Computed values

Si (Fd-3m) with Tl on 3.12% of the Si sites (1.5×10²¹ cm⁻³), periodic array of neutral dopants, at the undoped r2SCAN lattice, no spin-orbit coupling | DFT-r2SCAN (remark: the same calculation in HSE06 missed its lab check; the mass is rough, as the band is strongly mixed) | optical (conductivity) effective mass of holes: 0.395 m_e | unscreened plasma frequency: 2.33 eV
bulk SiGe (F-43m) in which 3.7% of the silicon sites are occupied by indium (impurity density 8.7×10²⁰ cm⁻³), ordered alloy, neutral dopants in a periodic supercell, undoped r2SCAN lattice parameters, without SOC | DFT-r2SCAN (remark: the same calculation in HSE06 missed its lab check) | optical (conductivity) effective mass of holes: 0.333 m_e | unscreened plasma frequency: 1.90 eV
zinc-blende SiC (3C, F-43m) with 3.7% Ga substitution on the Si sublattice (1.8×10²¹ dopants/cm³), periodic dopants in the neutral charge state, lattice vectors of the r2SCAN-relaxed undoped host, spin-orbit effects omitted | DFT-r2SCAN (remark: the same calculation in HSE06 missed its lab check) | optical (conductivity) effective mass of holes: 0.775 m_e | unscreened plasma frequency: 1.78 eV
boron-doped silicon (Fd-3m) with a substitutional dopant concentration of 9.2×10²⁰ cm⁻³ (1.85 at.%), periodic dopants in the neutral charge state, lattice vectors of the r2SCAN-relaxed undoped host, spin-orbit effects omitted | TASK on r²SCAN geometries (remark: the same calculation in HSE06 missed its lab check) | optical (conductivity) effective mass of holes: 0.339 m_e | unscreened plasma frequency: 1.93 eV
2H-WS2 (space group P63/mmc) with Nb replacing 3.12% of the W atoms (5.7×10²⁰ cm⁻³), bulk layered structure, periodically repeated neutral impurities, r2SCAN+rVV10 lattice of the pure host, spin-orbit coupling not included | TASK on r²SCAN+rVV10 geometries (remark: the same calculation in HSE06 missed its lab check) | optical (conductivity) effective mass of holes: 0.750 m_e | unscreened plasma frequency: 1.03 eV
SiGe (F-43m) with Tl on 6.25% of the Si sites (1.5×10²¹ cm⁻³), ordered alloy, periodic array of neutral dopants, at the undoped r2SCAN lattice, no spin-orbit coupling | DFT-r2SCAN (remark: the same calculation in HSE06 missed its lab check; the mass is rough, as the band is strongly mixed) | optical (conductivity) effective mass of holes: 0.358 m_e | unscreened plasma frequency: 2.38 eV
4H-SiC (space group P6₃mc) in which Ga replaces 2.78% of the Si atoms (1.3×10²¹ cm⁻³), neutral dopant in a periodic supercell, hexagonal site with 4 C neighbors, undoped r2SCAN lattice parameters, 3m site symmetry, without SOC | LAK on r²SCAN geometries (remark: the same calculation in HSE06 missed its lab check; another form is close in energy, and other methods may prefer it; the mass is rough, as the band is strongly mixed) | optical (conductivity) effective mass of holes: 1.15 m_e | unscreened plasma frequency: 1.27 eV
crystalline SiGe (F-43m) containing 6.25 B_Ge impurities per hundred Ge sites (1.5×10²¹ cm⁻³), ordered alloy, neutral dopants in a periodic supercell, undoped r2SCAN lattice parameters, without SOC | DFT-r2SCAN (remark: the same calculation in HSE06 missed its lab check) | optical (conductivity) effective mass of holes: 0.353 m_e | unscreened plasma frequency: 2.39 eV
2H-WS2 (space group P63/mmc) with As replacing 2.08% of the S atoms (7.7×10²⁰ cm⁻³), bulk layered structure, periodically repeated neutral impurities, r2SCAN+rVV10 lattice of the pure host, spin-orbit coupling not included | LAK on r²SCAN+rVV10 geometries (remark: the same calculation in HSE06 missed its lab check) | optical (conductivity) effective mass of holes: 0.799 m_e | unscreened plasma frequency: 1.15 eV
boron-doped diamond (Fd-3m, 1.56% of C sites substituted, 2.8×10²¹ cm⁻³), periodic dopants in the neutral charge state, lattice vectors of the r2SCAN-relaxed undoped host, spin-orbit effects omitted | DFT-r2SCAN (remark: the same calculation in HSE06 missed its lab check) | optical (conductivity) effective mass of holes: 0.529 m_e | unscreened plasma frequency: 2.69 eV
bulk SiGe (F-43m) in which 1.56% of the silicon sites are occupied by aluminum (impurity density 3.7×10²⁰ cm⁻³), ordered alloy, neutral dopants in a periodic supercell, undoped r2SCAN lattice parameters, without SOC | LAK on r²SCAN geometries (remark: the same calculation in HSE06 missed its lab check) | optical (conductivity) effective mass of holes: 0.324 m_e | unscreened plasma frequency: 1.25 eV
Si3Ge:In (P-4m2, [In] = 7.5×10²⁰ cm⁻³, 2.08% of Si sites), ordered alloy, periodic array of neutral dopants, site beside 2 Si and 2 Ge, at the undoped r2SCAN lattice, site symmetry mm2, no spin-orbit coupling | TASK on r²SCAN geometries (remark: the same calculation in HSE06 missed its lab check; another form is close in energy, and other methods may prefer it) | optical (conductivity) effective mass of holes: 0.331 m_e | unscreened plasma frequency: 1.77 eV
2H-WSe2 (P63/mmc) with P on 1.56% of the Se sites (5.0×10²⁰ cm⁻³), bulk layered crystal, periodic array of neutral dopants, at the undoped r2SCAN+rVV10 lattice, no spin-orbit coupling | r²SCAN on r²SCAN+rVV10 geometries (remark: the same calculation in HSE06 missed its lab check; the sampled k-points may miss some valleys) | optical (conductivity) effective mass of holes: 0.982 m_e | unscreened plasma frequency: 0.841 eV
Ta-doped 2H-MoSe2 (P63/mmc, 12.5% of Mo sites substituted, 2.0×10²¹ cm⁻³), bulk layered structure, periodically repeated neutral impurities, r2SCAN+rVV10 lattice of the pure host, spin-orbit coupling not included | LAK on r²SCAN+rVV10 geometries (remark: the same calculation in HSE06 missed its lab check; the sampled k-points may miss some valleys) | optical (conductivity) effective mass of holes: 1.03 m_e | unscreened plasma frequency: 1.65 eV
As-doped 2H-MoS2 (P63/mmc, 6.25% of S sites substituted, 2.3×10²¹ cm⁻³), bulk layered structure, periodically repeated neutral impurities, r2SCAN+rVV10 lattice of the pure host, spin-orbit coupling not included | r²SCAN on r²SCAN+rVV10 geometries (remark: the same calculation in HSE06 missed its lab check; the band is ill-defined at some k-points; the mass is rough, as the band is strongly mixed) | optical (conductivity) effective mass of holes: 1.07 m_e | unscreened plasma frequency: 1.73 eV
crystalline SiGe (F-43m) containing 6.25 Tl_Ge impurities per hundred Ge sites (1.5×10²¹ cm⁻³), ordered alloy, neutral dopants in a periodic supercell, undoped r2SCAN lattice parameters, without SOC | LAK on r²SCAN geometries (remark: the same calculation in HSE06 missed its lab check; the mass is rough, as the band is strongly mixed) | optical (conductivity) effective mass of holes: 0.368 m_e | unscreened plasma frequency: 2.34 eV
2H-MoS2 (space group P63/mmc) with Ta replacing 4.17% of the Mo atoms (7.7×10²⁰ cm⁻³), bulk layered structure, periodically repeated neutral impurities, r2SCAN+rVV10 lattice of the pure host, spin-orbit coupling not included | LAK on r²SCAN+rVV10 geometries (remark: the same calculation in HSE06 missed its lab check) | optical (conductivity) effective mass of holes: 0.894 m_e | unscreened plasma frequency: 1.09 eV
bulk SiGe (F-43m) in which 0.926% of the silicon sites are occupied by aluminum (impurity density 2.2×10²⁰ cm⁻³), ordered alloy, neutral dopants in a periodic supercell, undoped r2SCAN lattice parameters, without SOC | DFT-r2SCAN (remark: the same calculation in HSE06 missed its lab check) | optical (conductivity) effective mass of holes: 0.292 m_e | unscreened plasma frequency: 1.01 eV
2H-MoS2 (P63/mmc) with Nb on 4.17% of the Mo sites (7.7×10²⁰ cm⁻³), bulk layered crystal, periodic array of neutral dopants, at the undoped r2SCAN+rVV10 lattice, no spin-orbit coupling | HSE06 on r²SCAN+rVV10 geometries (remark: this method missed its lab check) | optical (conductivity) effective mass of holes: 0.796 m_e | unscreened plasma frequency: 1.15 eV
Si3Ge:B (P-4m2, [B] = 7.5×10²⁰ cm⁻³, 2.08% of Si sites), ordered alloy, periodic array of neutral dopants, site beside 4 Si, at the undoped r2SCAN lattice, site symmetry -42m, no spin-orbit coupling | DFT-r2SCAN (remark: the same calculation in HSE06 missed its lab check; another form is close in energy, and other methods may prefer it) | optical (conductivity) effective mass of holes: 0.345 m_e | unscreened plasma frequency: 1.73 eV
Ga-doped Si (Fd-3m, 3.12 at.% substitutional Ga, 1.5×10²¹ cm⁻³), periodic dopants in the neutral charge state, lattice vectors of the r2SCAN-relaxed undoped host, spin-orbit effects omitted | DFT-r2SCAN (remark: the same calculation in HSE06 missed its lab check) | optical (conductivity) effective mass of holes: 0.389 m_e | unscreened plasma frequency: 2.34 eV
4H-SiC (P63mc) with Al on 6.25% of the Si sites (3.0×10²¹ cm⁻³), periodic array of neutral dopants, site beside 4 C (hexagonal), at the undoped r2SCAN lattice, site symmetry 3m, no spin-orbit coupling | LAK on r²SCAN geometries (remark: the same calculation in HSE06 missed its lab check; another form is close in energy, and other methods may prefer it; the mass is rough, as the band is strongly mixed) | optical (conductivity) effective mass of holes: 1.39 m_e | unscreened plasma frequency: 1.73 eV
crystalline SiGe (F-43m) containing 6.25 Ga_Si impurities per hundred Si sites (1.5×10²¹ cm⁻³), ordered alloy, neutral dopants in a periodic supercell, undoped r2SCAN lattice parameters, without SOC | LAK on r²SCAN geometries (remark: the same calculation in HSE06 missed its lab check) | optical (conductivity) effective mass of holes: 0.361 m_e | unscreened plasma frequency: 2.37 eV
4H-SiC (space group P6₃mc) in which B replaces 2.78% of the Si atoms (1.3×10²¹ cm⁻³), neutral dopant in a periodic supercell, hexagonal site with 4 C neighbors, undoped r2SCAN lattice parameters, 3m site symmetry, without SOC | TASK on r²SCAN geometries (remark: the same calculation in HSE06 missed its lab check; another form is close in energy, and other methods may prefer it) | optical (conductivity) effective mass of holes: 1.00 m_e | unscreened plasma frequency: 1.36 eV
2H-WS2 (P63/mmc) with N on 2.08% of the S sites (7.7×10²⁰ cm⁻³), bulk layered crystal, periodic array of neutral dopants, at the undoped r2SCAN+rVV10 lattice, no spin-orbit coupling | LAK on r²SCAN+rVV10 geometries (remark: the same calculation in HSE06 missed its lab check; the mass is rough, as the band is strongly mixed) | optical (conductivity) effective mass of holes: 0.863 m_e | unscreened plasma frequency: 1.11 eV
hexagonal SiC (4H, P6₃mc) containing 7.6×10²⁰ Ga atoms/cm³ in place of 1.56% of the Si atoms, neutral dopant in a periodic supercell, hexagonal site with 4 C neighbors, undoped r2SCAN lattice parameters, 3m site symmetry, without SOC | HSE06 on r²SCAN geometries (remark: this method missed its lab check; another form is close in energy, and other methods may prefer it) | optical (conductivity) effective mass of holes: 1.09 m_e | unscreened plasma frequency: 0.976 eV
bulk SiGe (F-43m) in which 3.12% of the silicon sites are occupied by aluminum (impurity density 7.3×10²⁰ cm⁻³), ordered alloy, neutral dopants in a periodic supercell, undoped r2SCAN lattice parameters, without SOC | TASK on r²SCAN geometries (remark: the same calculation in HSE06 missed its lab check) | optical (conductivity) effective mass of holes: 0.298 m_e | unscreened plasma frequency: 1.84 eV
Si3Ge:Al (P-4m2, [Al] = 7.5×10²⁰ cm⁻³, 2.08% of Si sites), ordered alloy, periodic array of neutral dopants, site beside 2 Si and 2 Ge, at the undoped r2SCAN lattice, site symmetry mm2, no spin-orbit coupling | DFT-r2SCAN (remark: the same calculation in HSE06 missed its lab check; another form is close in energy, and other methods may prefer it) | optical (conductivity) effective mass of holes: 0.351 m_e | unscreened plasma frequency: 1.72 eV
4H-SiC (space group P6₃mc) in which Al replaces 2.78% of the Si atoms (1.3×10²¹ cm⁻³), neutral dopant in a periodic supercell, hexagonal site with 4 C neighbors, undoped r2SCAN lattice parameters, 3m site symmetry, without SOC | LAK on r²SCAN geometries (remark: the same calculation in HSE06 missed its lab check; another form is close in energy, and other methods may prefer it) | optical (conductivity) effective mass of holes: 1.17 m_e | unscreened plasma frequency: 1.26 eV
Si (Fd-3m) with Ga on 1.85% of the Si sites (9.2×10²⁰ cm⁻³), periodic array of neutral dopants, at the undoped r2SCAN lattice, no spin-orbit coupling | HSE06 on r²SCAN geometries (remark: this method missed its lab check) | optical (conductivity) effective mass of holes: 0.374 m_e | unscreened plasma frequency: 1.84 eV
Si3Ge:B (P-4m2, [B] = 7.5×10²⁰ cm⁻³, 6.25% of Ge sites), ordered alloy, neutral dopants in a periodic supercell, undoped r2SCAN lattice parameters, without SOC | DFT-r2SCAN (remark: the same calculation in HSE06 missed its lab check) | optical (conductivity) effective mass of holes: 0.347 m_e | unscreened plasma frequency: 1.73 eV
Ta-doped 2H-WSe2 (P63/mmc, 12.5% of W sites substituted, 2.0×10²¹ cm⁻³), bulk layered structure, periodically repeated neutral impurities, r2SCAN+rVV10 lattice of the pure host, spin-orbit coupling not included | HSE06 on r²SCAN+rVV10 geometries (remark: this method missed its lab check; the sampled k-points may miss some valleys) | optical (conductivity) effective mass of holes: 0.797 m_e | unscreened plasma frequency: 1.87 eV